ReOsAl3Si (P4/mmm)
functional: r²SCAN
shear elastic modulus: 167.6 GPa
elastic modulus: 399 GPa

tetragonal K₃U₄O₁₃ (I4mm)
functional: r2SCAN+U
ΔHf: -2.98 eV per atom